Computed values

| Formula | Symmetry | System | Method | Remark | Result |
|---|---|---|---|---|---|
| ordered Mg0.5Zn0.5O | Pmc21 | substitutional Ba on the Zn site (BaZn), atomically ordered alloy | DD-RSH-CAM | - | zero-phonon line (ZPL) for electron capture at q = +1 4.01 eV; Franck–Condon relaxation energy on electron trapping by the +1 charge state 1.21 eV; average phonon energy for electron capture in charge state +1 51 meV; lower bound on the Huang–Rhys factor S for electron capture in charge state +1 23.5; classical CC-diagram barrier to nonradiative electron trapping by a defect of charge +1 1.62 eV; emission maximum assuming radiative electron capture by a center of charge +1 2.80 eV |
| InAl3As4 | P-43m | Ge on In's site, an ordered alloy | DD-RSH-CAM | not converged with the cell's size; a lower state may be missing; a charge may not be stable; this method missed its lab check on levels | zero-phonon line (ZPL) for hole capture at q = 0 1.92 eV; reorganization energy for hole capture by the q = 0 defect 0.18 eV; mean phonon energy of the q → q + 1 hole-capture transition with q = 0 32 meV; lower bound to the Huang-Rhys S factor for hole capture at a centre in charge state 0 5.7; classical barrier height Eb for nonradiative h⁺ capture at q = 0 4.08 eV; emission maximum assuming radiative hole capture by a center of charge 0 1.74 eV |
| rutile GeO2 | P42/mnm | substitutional K on the Ge site (KGe) | r2SCAN with HSE06 band edges + a polaron self-interaction correction | - | zero-phonon line (ZPL) for electron capture at q = -2 1.39 eV; Franck–Condon relaxation energy on electron trapping by the -2 charge state 1.28 eV; average phonon energy for electron capture in charge state -2 64 meV; lower bound on the Huang–Rhys factor S for electron capture in charge state -2 20.1; classical CC-diagram barrier to nonradiative electron trapping by a defect of charge -2 0.00 eV |
| ZnInGaO4 | R3m | Ir on Zn's site | DD-RSH-CAM | - | zero-phonon line (ZPL) for hole capture at q = +2 2.25 eV; reorganization energy for hole capture by the q = +2 defect 1.31 eV; mean phonon energy of the q → q + 1 hole-capture transition with q = +2 68 meV; lower bound to the Huang-Rhys S factor for hole capture at a centre in charge state +2 19.1; classical barrier height Eb for nonradiative h⁺ capture at q = +2 0.17 eV; emission maximum assuming radiative hole capture by a center of charge +2 0.94 eV |
| ordered Ga0.875Al0.125As | F-43m | Zn interstitial defect (Zn_i), atomically ordered alloy | DD-RSH-CAM | a lower state may be missing; a charge may not be stable; this method missed its lab check on levels | zero-phonon line (ZPL) for hole capture at q = +1 1.12 eV; reorganization energy for hole capture by the q = +1 defect 0.46 eV; emission maximum assuming radiative hole capture by a center of charge +1 0.66 eV; FWHM at 300 K of the luminescence from hole capture by a centre of charge +1 0.37 eV |
| Si2CN4 | Aea2 | substitutional Co on the C site (CoC) | r2SCAN with HSE06 band edges | this method missed its lab check on levels | zero-phonon line (ZPL) for hole capture at q = -1 3.12 eV; reorganization energy for hole capture by the q = -1 defect 1.06 eV; mean phonon energy of the q → q + 1 hole-capture transition with q = -1 54 meV; classical barrier height Eb for nonradiative h⁺ capture at q = -1 1.00 eV; FWHM at 300 K of the luminescence from hole capture by a centre of charge -1 0.64 eV |
| monoclinic As2Se3 | P21/c | Ir on As's site, on the 4e site with 3 Se neighbours at a mean 2.43 Å | r2SCAN+rVV10 with HSE06 band edges | a lower state may be missing | zero-phonon line (ZPL) for hole capture at q = -2 1.27 eV |
| HfZrO4 | P21 | Au on Hf's site, an ordered alloy | r2SCAN with HSE06 band edges | - | zero-phonon line (ZPL) for hole capture at q = -2 3.01 eV; reorganization energy for hole capture by the q = -2 defect 1.04 eV; mean phonon energy of the q → q + 1 hole-capture transition with q = -2 60 meV; lower bound to the Huang-Rhys S factor for hole capture at a centre in charge state -2 17.3; classical barrier height Eb for nonradiative h⁺ capture at q = -2 0.93 eV; FWHM at 300 K of the luminescence from hole capture by a centre of charge -2 0.65 eV |
| Ge4SeS3 | P-1 | Pd on Ge's site, an ordered alloy, on the 2i site with 2 S + 1 Se neighbours at a mean 2.48 Å | HSE | - | zero-phonon line (ZPL) for hole capture at q = -2 0.95 eV; reorganization energy for hole capture by the q = -2 defect 0.34 eV; mean phonon energy of the q → q + 1 hole-capture transition with q = -2 18 meV; lower bound to the Huang-Rhys S factor for hole capture at a centre in charge state -2 18.1; classical barrier height Eb for nonradiative h⁺ capture at q = -2 0.28 eV; emission maximum assuming radiative hole capture by a center of charge -2 0.61 eV |
| GaAlSb2 | P-4m2 | Cr on Ga's site, an ordered alloy | r2SCAN+rVV10 with HSE06 band edges | this method missed its lab check on levels | zero-phonon line (ZPL) for hole capture at q = -1 0.59 eV |
| 1T-HfS2 | P-3m1 | interstitial Co | r2SCAN+rVV10 with HSE06 band edges | a lower state may be missing | zero-phonon line (ZPL) for electron capture at q = +2 1.28 eV; Franck–Condon relaxation energy on electron trapping by the +2 charge state 0.32 eV; average phonon energy for electron capture in charge state +2 22 meV; lower bound on the Huang–Rhys factor S for electron capture in charge state +2 14.7; classical CC-diagram barrier to nonradiative electron trapping by a defect of charge +2 0.72 eV; 300 K emission peak width (FWHM) for capture of a CBM electron by the +2 charge state 0.31 eV |
| rhombohedral LaAlO3 | R-3c | W on La's site | r2SCAN with HSE06 band edges | - | zero-phonon line (ZPL) for hole capture at q = +2 2.82 eV; reorganization energy for hole capture by the q = +2 defect 1.70 eV; FWHM at 300 K of the luminescence from hole capture by a centre of charge +2 0.76 eV |
| rutile MgF2 | - | substitutional Mn on the Mg site (MnMg) | r2SCAN with HSE06 band edges | this method missed its lab check on levels | zero-phonon line (ZPL) for electron capture at q = +1 5.79 eV; Franck–Condon relaxation energy on electron trapping by the +1 charge state 2.28 eV; average phonon energy for electron capture in charge state +1 70 meV; lower bound on the Huang–Rhys factor S for electron capture in charge state +1 32.7; classical CC-diagram barrier to nonradiative electron trapping by a defect of charge +1 1.36 eV; 300 K emission peak width (FWHM) for capture of a CBM electron by the +1 charge state 1.00 eV |
| InAlP2 | P-4m2 | Rh on In's site | DD-RSH-CAM | - | zero-phonon line (ZPL) for electron capture at q = +1 1.74 eV; Franck–Condon relaxation energy on electron trapping by the +1 charge state 0.19 eV; average phonon energy for electron capture in charge state +1 33 meV; lower bound on the Huang–Rhys factor S for electron capture in charge state +1 5.8; classical CC-diagram barrier to nonradiative electron trapping by a defect of charge +1 3.16 eV; emission maximum assuming radiative electron capture by a center of charge +1 1.55 eV |
| monoclinic ZrO2 | P21/c | substitutional Mo on the Zr site (MoZr) | HSE | - | zero-phonon line (ZPL) for hole capture at q = 0 2.69 eV; reorganization energy for hole capture by the q = 0 defect 1.02 eV; mean phonon energy of the q → q + 1 hole-capture transition with q = 0 73 meV; lower bound to the Huang-Rhys S factor for hole capture at a centre in charge state 0 14.0; classical barrier height Eb for nonradiative h⁺ capture at q = 0 0.68 eV; emission maximum assuming radiative hole capture by a center of charge 0 1.66 eV |
| bromellite (BeO) | - | Pt interstitial defect (Pt_i) | DD-RSH-CAM | a lower state may be missing; this method missed its lab check on levels | zero-phonon line (ZPL) for electron capture at q = +1 6.68 eV; Franck–Condon relaxation energy on electron trapping by the +1 charge state 1.25 eV; average phonon energy for electron capture in charge state +1 104 meV; lower bound on the Huang–Rhys factor S for electron capture in charge state +1 12.0; classical CC-diagram barrier to nonradiative electron trapping by a defect of charge +1 5.92 eV; emission maximum assuming radiative electron capture by a center of charge +1 5.44 eV |
| ordered In0.125Al0.875N | Cm | substitutional Au on the In site (AuIn), atomically ordered alloy | HSE | - | zero-phonon line (ZPL) for electron capture at q = 0 2.53 eV; Franck–Condon relaxation energy on electron trapping by the 0 charge state 0.60 eV; average phonon energy for electron capture in charge state 0 75 meV; classical CC-diagram barrier to nonradiative electron trapping by a defect of charge 0 1.57 eV; emission maximum assuming radiative electron capture by a center of charge 0 1.94 eV; 300 K emission peak width (FWHM) for capture of a CBM electron by the 0 charge state 0.53 eV |
| YAG (Al5Y3O12) | - | substitutional Br on the O site (BrO) | DD-RSH-CAM | a lower state may be missing; this method missed its lab check on levels | zero-phonon line (ZPL) for electron capture at q = +2 5.73 eV; Franck–Condon relaxation energy on electron trapping by the +2 charge state 1.47 eV; average phonon energy for electron capture in charge state +2 67 meV; classical CC-diagram barrier to nonradiative electron trapping by a defect of charge +2 3.09 eV; emission maximum assuming radiative electron capture by a center of charge +2 4.26 eV; 300 K emission peak width (FWHM) for capture of a CBM electron by the +2 charge state 0.80 eV |
| ordered inverse spinel SnZn2O4 | P4122 | substitutional Mo on the Zn site (MoZn), 4a site, CN = 6 (O), d_avg = 2.13 Å | DD-RSH-CAM | a lower state may be missing | zero-phonon line (ZPL) for electron capture at q = +3 2.56 eV; Franck–Condon relaxation energy on electron trapping by the +3 charge state 1.11 eV; average phonon energy for electron capture in charge state +3 80 meV; lower bound on the Huang–Rhys factor S for electron capture in charge state +3 13.8; classical CC-diagram barrier to nonradiative electron trapping by a defect of charge +3 0.48 eV; emission maximum assuming radiative electron capture by a center of charge +3 1.45 eV |
| ordered Ga0.125Al0.875N | Cm | substitutional Ir on the Ga site (IrGa), atomically ordered alloy | r2SCAN with HSE06 band edges | - | zero-phonon line (ZPL) for electron capture at q = +1 2.86 eV; Franck–Condon relaxation energy on electron trapping by the +1 charge state 0.61 eV; average phonon energy for electron capture in charge state +1 86 meV; lower bound on the Huang–Rhys factor S for electron capture in charge state +1 7.1; classical CC-diagram barrier to nonradiative electron trapping by a defect of charge +1 2.08 eV; 300 K emission peak width (FWHM) for capture of a CBM electron by the +1 charge state 0.56 eV |
| ordered Sc0.125Al0.875N | Cm | substitutional Pd on the Sc site (PdSc), atomically ordered alloy | r2SCAN with HSE06 band edges | - | zero-phonon line (ZPL) for hole capture at q = -1 3.01 eV; reorganization energy for hole capture by the q = -1 defect 0.50 eV; mean phonon energy of the q → q + 1 hole-capture transition with q = -1 76 meV; lower bound to the Huang-Rhys S factor for hole capture at a centre in charge state -1 6.6; classical barrier height Eb for nonradiative h⁺ capture at q = -1 3.18 eV; FWHM at 300 K of the luminescence from hole capture by a centre of charge -1 0.48 eV |
| Al7BN8 | Cm | substitutional As on the N site (AsN), ordered alloy structure, 2a position with a local environment of 1 B and 3 Al, site–neighbour distances averaging 1.83 Å | r2SCAN with HSE06 band edges | a charge may not be stable | zero-phonon line (ZPL) for electron capture at q = +1 3.65 eV; Franck–Condon relaxation energy on electron trapping by the +1 charge state 0.67 eV; average phonon energy for electron capture in charge state +1 84 meV; lower bound on the Huang–Rhys factor S for electron capture in charge state +1 8.0; classical CC-diagram barrier to nonradiative electron trapping by a defect of charge +1 3.32 eV; 300 K emission peak width (FWHM) for capture of a CBM electron by the +1 charge state 0.58 eV |
| fluorite CaF2 | - | substitutional Nb on the Ca site (NbCa) | HSE | - | zero-phonon line (ZPL) for electron capture at q = +2 4.76 eV; Franck–Condon relaxation energy on electron trapping by the +2 charge state 2.42 eV; average phonon energy for electron capture in charge state +2 46 meV; lower bound on the Huang–Rhys factor S for electron capture in charge state +2 52.3; classical CC-diagram barrier to nonradiative electron trapping by a defect of charge +2 0.56 eV; emission maximum assuming radiative electron capture by a center of charge +2 2.34 eV |
| ordered Mg0.125Zn0.875Se | F-43m | substitutional Hf on the Mg site (HfMg), atomically ordered alloy | DD-RSH-CAM | - | zero-phonon line (ZPL) for hole capture at q = +1 2.13 eV; reorganization energy for hole capture by the q = +1 defect 0.30 eV; mean phonon energy of the q → q + 1 hole-capture transition with q = +1 26 meV; lower bound to the Huang-Rhys S factor for hole capture at a centre in charge state +1 11.5; classical barrier height Eb for nonradiative h⁺ capture at q = +1 2.82 eV; emission maximum assuming radiative hole capture by a center of charge +1 1.83 eV |
| WO3 | P21/c | substitutional Rh on the W site (RhW) | DD-RSH-CAM | a charge may not be stable | zero-phonon line (ZPL) for hole capture at q = -1 1.94 eV; reorganization energy for hole capture by the q = -1 defect 1.29 eV; mean phonon energy of the q → q + 1 hole-capture transition with q = -1 40 meV; lower bound to the Huang-Rhys S factor for hole capture at a centre in charge state -1 32.5; classical barrier height Eb for nonradiative h⁺ capture at q = -1 0.08 eV |
| zinc-blende ZnTe | - | substitutional Rh on the Zn site (RhZn) | HSE | - | zero-phonon line (ZPL) for electron capture at q = 0 1.18 eV; Franck–Condon relaxation energy on electron trapping by the 0 charge state 0.26 eV; average phonon energy for electron capture in charge state 0 14 meV; lower bound on the Huang–Rhys factor S for electron capture in charge state 0 18.2; classical CC-diagram barrier to nonradiative electron trapping by a defect of charge 0 0.82 eV; emission maximum assuming radiative electron capture by a center of charge 0 0.92 eV |
| rhombohedral Bi2Se3 | - | substitutional Pd on the Bi site (PdBi) | HSE | a charge may not be stable; this method missed its lab check on levels | zero-phonon line (ZPL) for electron capture at q = 0 0.46 eV; Franck–Condon relaxation energy on electron trapping by the 0 charge state 0.47 eV; average phonon energy for electron capture in charge state 0 12 meV; lower bound on the Huang–Rhys factor S for electron capture in charge state 0 40.2; classical CC-diagram barrier to nonradiative electron trapping by a defect of charge 0 0.00 eV |
| α-As2Te3 | C2/m | substitutional Mn on the As site (MnAs), 4i Wyckoff site, 6 Te neighbours, mean distance 2.88 Å | r2SCAN+rVV10 with HSE06 band edges | a charge may not be stable; this method missed its lab check on levels | zero-phonon line (ZPL) for hole capture at q = -1 0.40 eV |
| ordered GeSe0.75S0.25 | P-1 | substitutional Sn on the Se site (SnSe), ordered compound, not a random alloy, Wyckoff site 2i, 3 × Ge at d_avg = 2.57 Å | r2SCAN+rVV10 with HSE06 band edges | a charge may not be stable; a lower state may be missing | zero-phonon line (ZPL) for hole capture at q = -1 0.75 eV; reorganization energy for hole capture by the q = -1 defect 0.18 eV; mean phonon energy of the q → q + 1 hole-capture transition with q = -1 17 meV; lower bound to the Huang-Rhys S factor for hole capture at a centre in charge state -1 10.4; classical barrier height Eb for nonradiative h⁺ capture at q = -1 0.45 eV; FWHM at 300 K of the luminescence from hole capture by a centre of charge -1 0.23 eV |
| zircon-type HfSiO4 | - | substitutional Mn on the Si site (MnSi) | HSE | this method missed its lab check on levels | zero-phonon line (ZPL) for electron capture at q = 0 4.20 eV; Franck–Condon relaxation energy on electron trapping by the 0 charge state 1.52 eV; average phonon energy for electron capture in charge state 0 93 meV; lower bound on the Huang–Rhys factor S for electron capture in charge state 0 16.4; classical CC-diagram barrier to nonradiative electron trapping by a defect of charge 0 1.17 eV; emission maximum assuming radiative electron capture by a center of charge 0 2.67 eV |
| orthorhombic Sb2Se3 | - | Ta interstitial defect (Ta_i) | r2SCAN+rVV10 with HSE06 band edges | a lower state may be missing; an unsure finite-size correction | zero-phonon line (ZPL) for hole capture at q = +4 0.80 eV |
| zinc-blende ZnS | F-43m | interstitial W | HSE | a lower state may be missing; this method missed its lab check on levels | zero-phonon line (ZPL) for hole capture at q = +1 1.89 eV; reorganization energy for hole capture by the q = +1 defect 0.34 eV; mean phonon energy of the q → q + 1 hole-capture transition with q = +1 30 meV; lower bound to the Huang-Rhys S factor for hole capture at a centre in charge state +1 11.3; classical barrier height Eb for nonradiative h⁺ capture at q = +1 1.78 eV; emission maximum assuming radiative hole capture by a center of charge +1 1.55 eV |